{"compound": "Tb2OBr3", "space_group": "C2/m", "system": "(40-1) surface", "method": "r²SCAN+rVV10", "surface energy [J/m2]": 0.19}
{"compound": "TlPO3 (001)", "space_group": "P212121, #19", "method": "r2SCAN", "surface energy [J/m2]": 0.14}
{"compound": "Li6Pd5As (121)", "space_group": "P2/m, #10", "method": "r2SCAN", "surface energy [J/m2]": 1.01}
{"compound": "ordered Cd0.8Zn0.2O (11-23)", "space_group": "R3m, #160", "method": "r2SCAN", "surface energy [J/m2]": 1.02}
{"compound": "SrBi4Nb2O11Te (100)", "space_group": "Pmc21, #26", "method": "r2SCAN", "remark": "may be polar", "surface energy [J/m2]": 1.12}
{"compound": "Bi2Nb9O7 (001)", "space_group": "I4mm, #107", "method": "r2SCAN", "surface energy [J/m2]": 0.42}
{"compound": "Na2CuVO4 (230)", "space_group": "Pmn21, #31", "method": "r2SCAN", "surface energy [J/m2]": 0.40}
{"compound": "FeCr3O6 (0001)", "space_group": "R3, #146", "method": "r²SCAN+U", "surface energy [J/m2]": 1.55}
{"compound": "α-PbO2-type MgF2 (110)", "method": "r2SCAN", "surface energy [J/m2]": 0.81}
{"compound": "SiC (010)", "space_group": "Pnnm, #58", "method": "r2SCAN", "surface energy [J/m2]": 2.34, "experimental value": "SiC (hexagonal, P63mc): mean surface energy = 3 J/m²"}
{"compound": "Ge5SeS4", "space_group": "R3m", "system": "(10-17) surface", "method": "r2SCAN", "surface energy [J/m2]": 0.25}
{"compound": "Ag3InGa2Se6 (110)", "space_group": "I-4, #82", "method": "r²SCAN+rVV10", "surface energy [J/m2]": 0.47}